Q: What does PBEsol give for an isolated sheet of MoS2 (moly disulfide)?
A: The E_vac − E_F is 5.7 eV.

Task: estimate the LDA result for an isolated sheet of ordered Hf0.5Zr0.5SnSe4.
Answer: E_vac − E_F 6.0 eV